1. amorphous indium zinc oxide with an atomic In:Zn ratio of 1:1, O atom (bonded to 2 In and 2 Zn at 1.91 to 2.42 Å), defect-free, quenched sample 7: HSE06 on r2SCAN geometries (remark: such values missed their lab check; a learned potential made the glass) C_Q(¹⁷O) 2.63 MHz